low-density amorphous structure of InGaZnO<sub>4</sub> at 4.75 grams per cubic centimetre, O atom (neighbours Ga at 1.88 Å (which has 4 O), Ga at 1.91 Å (4 O), In at 2.29 Å (5 O); 2.28 Å from the defect) at an O vacancy (charge +2; the missing O was bonded to 2 In and 1 Ga; nearest metals In at 1.9 Å, In at 2.5 Å, Ga at 2.7 Å, Ga at 3.4 Å and In at 3.8 Å) / HSE06 ΔSCF on r2SCAN geometries (remark: not checked against measurements; a learned potential made the glass; without the cell's charged background, about 0.2 eV higher per unit of positive charge) / O 1s core-level binding energy shift relative to the O average in the defect-free film 0.65 eV